DFT results

Zr2MnRu (space group P4/mmm) by r2SCAN => ratio of absorption cross-section to particle volume for a small sphere suspended in water at wavelengths of 400 to 700 nm 14 μm²/μm³, ratio of absorption cross-section to particle volume for a small sphere suspended in water at wavelengths of 700 to 1350 nm 3.9 μm²/μm³
EuC₂ (europium dicarbide) (space group I4/mmm) by r2SCAN => ratio of absorption cross-section to particle volume for a small sphere suspended in water at wavelengths of 400 to 700 nm 17 μm²/μm³, ratio of absorption cross-section to particle volume for a small sphere suspended in water at wavelengths of 700 to 1350 nm 21 μm²/μm³
Sn₃Ni₄Ca₂Ge (space group P4̄m2) by r2SCAN => ratio of absorption cross-section to particle volume for a small sphere suspended in water at wavelengths of 400 to 700 nm 29 μm²/μm³, ratio of absorption cross-section to particle volume for a small sphere suspended in water at wavelengths of 700 to 1350 nm 5.3 μm²/μm³
LaMg2Ag (space group Cmcm) by r2SCAN => ratio of absorption cross-section to particle volume for a small sphere suspended in water at wavelengths of 400 to 700 nm 23 μm²/μm³, ratio of absorption cross-section to particle volume for a small sphere suspended in water at wavelengths of 700 to 1350 nm 4.2 μm²/μm³
HfTiMoRh (space group F-43m) by r2SCAN => ratio of absorption cross-section to particle volume for a small sphere suspended in water at wavelengths of 400 to 700 nm 9.4 μm²/μm³, ratio of absorption cross-section to particle volume for a small sphere suspended in water at wavelengths of 700 to 1350 nm 4.1 μm²/μm³
AgCu₄La₅ (space group P4/mmm) by r2SCAN => ratio of absorption cross-section to particle volume for a small sphere suspended in water at wavelengths of 400 to 700 nm 23 μm²/μm³, ratio of absorption cross-section to particle volume for a small sphere suspended in water at wavelengths of 700 to 1350 nm 7.7 μm²/μm³
AgIr₄Y₅ (space group P4/mmm) by r2SCAN => ratio of absorption cross-section to particle volume for a small sphere suspended in water at wavelengths of 400 to 700 nm 26 μm²/μm³, ratio of absorption cross-section to particle volume for a small sphere suspended in water at wavelengths of 700 to 1350 nm 4.1 μm²/μm³
AuSn4SeS2 (space group P2/m) by r2SCAN => ratio of absorption cross-section to particle volume for a small sphere suspended in water at wavelengths of 400 to 700 nm 13 μm²/μm³, ratio of absorption cross-section to particle volume for a small sphere suspended in water at wavelengths of 700 to 1350 nm 4.5 μm²/μm³
Hf3Sn (space group P63/mmc) by r2SCAN => ratio of absorption cross-section to particle volume for a small sphere suspended in water at wavelengths of 400 to 700 nm 15 μm²/μm³, ratio of absorption cross-section to particle volume for a small sphere suspended in water at wavelengths of 700 to 1350 nm 4.6 μm²/μm³
Ir₂LaP₂ (space group I4/mmm) by r2SCAN => ratio of absorption cross-section to particle volume for a small sphere suspended in water at wavelengths of 400 to 700 nm 20 μm²/μm³, ratio of absorption cross-section to particle volume for a small sphere suspended in water at wavelengths of 700 to 1350 nm 7.0 μm²/μm³
Pt₂YGe (space group Pnma) by r2SCAN => ratio of absorption cross-section to particle volume for a small sphere suspended in water at wavelengths of 400 to 700 nm 14 μm²/μm³, ratio of absorption cross-section to particle volume for a small sphere suspended in water at wavelengths of 700 to 1350 nm 4.5 μm²/μm³
AuRhLa₃O (space group P2₁/m) by r2SCAN => ratio of absorption cross-section to particle volume for a small sphere suspended in water at wavelengths of 400 to 700 nm 20 μm²/μm³, ratio of absorption cross-section to particle volume for a small sphere suspended in water at wavelengths of 700 to 1350 nm 8.0 μm²/μm³
SrNi4Sb12 (space group Im-3) by r2SCAN => ratio of absorption cross-section to particle volume for a small sphere suspended in water at wavelengths of 400 to 700 nm 12 μm²/μm³, ratio of absorption cross-section to particle volume for a small sphere suspended in water at wavelengths of 700 to 1350 nm 4.5 μm²/μm³
GeS (germanium monosulfide) (space group Pmma) by r2SCAN+rVV10 => ratio of absorption cross-section to particle volume for a small sphere suspended in water at wavelengths of 400 to 700 nm 6.4 μm²/μm³, ratio of absorption cross-section to particle volume for a small sphere suspended in water at wavelengths of 700 to 1350 nm 4.3 μm²/μm³
Rh₃Sc₂Si (space group P6₃/mmc) by r2SCAN => ratio of absorption cross-section to particle volume for a small sphere suspended in water at wavelengths of 400 to 700 nm 12 μm²/μm³, ratio of absorption cross-section to particle volume for a small sphere suspended in water at wavelengths of 700 to 1350 nm 3.8 μm²/μm³
ZnCuRhBa (space group R3m) by r2SCAN => ratio of absorption cross-section to particle volume for a small sphere suspended in water at wavelengths of 400 to 700 nm 22 μm²/μm³, ratio of absorption cross-section to particle volume for a small sphere suspended in water at wavelengths of 700 to 1350 nm 6.2 μm²/μm³
ZnNi₄Y (space group Cmmm) by r2SCAN => ratio of absorption cross-section to particle volume for a small sphere suspended in water at wavelengths of 400 to 700 nm 19 μm²/μm³, ratio of absorption cross-section to particle volume for a small sphere suspended in water at wavelengths of 700 to 1350 nm 4.5 μm²/μm³
Zr3Pd2Cu (space group P4/mmm) by r2SCAN => ratio of absorption cross-section to particle volume for a small sphere suspended in water at wavelengths of 400 to 700 nm 28 μm²/μm³, ratio of absorption cross-section to particle volume for a small sphere suspended in water at wavelengths of 700 to 1350 nm 4.2 μm²/μm³
Bi₂AuTe (space group R3̄m) by r2SCAN+rVV10 => ratio of absorption cross-section to particle volume for a small sphere suspended in water at wavelengths of 400 to 700 nm 9.0 μm²/μm³, ratio of absorption cross-section to particle volume for a small sphere suspended in water at wavelengths of 700 to 1350 nm 1.6 μm²/μm³
GaInLa₂ (space group Fm3̄m) by r2SCAN => ratio of absorption cross-section to particle volume for a small sphere suspended in water at wavelengths of 400 to 700 nm 17 μm²/μm³, ratio of absorption cross-section to particle volume for a small sphere suspended in water at wavelengths of 700 to 1350 nm 3.6 μm²/μm³
YCoGe3 (space group I4mm) by r2SCAN => ratio of absorption cross-section to particle volume for a small sphere suspended in water at wavelengths of 400 to 700 nm 12 μm²/μm³, ratio of absorption cross-section to particle volume for a small sphere suspended in water at wavelengths of 700 to 1350 nm 3.3 μm²/μm³
Ta2NbRh9 (space group P4/mmm) by r2SCAN => ratio of absorption cross-section to particle volume for a small sphere suspended in water at wavelengths of 400 to 700 nm 6.2 μm²/μm³, ratio of absorption cross-section to particle volume for a small sphere suspended in water at wavelengths of 700 to 1350 nm 3.2 μm²/μm³
B2 thorium monoselenide by r2SCAN => ratio of absorption cross-section to particle volume for a small sphere suspended in water at wavelengths of 400 to 700 nm 25 μm²/μm³, ratio of absorption cross-section to particle volume for a small sphere suspended in water at wavelengths of 700 to 1350 nm 7.4 μm²/μm³
InAgCa (space group Pnma) by r2SCAN => ratio of absorption cross-section to particle volume for a small sphere suspended in water at wavelengths of 400 to 700 nm 19 μm²/μm³, ratio of absorption cross-section to particle volume for a small sphere suspended in water at wavelengths of 700 to 1350 nm 4.8 μm²/μm³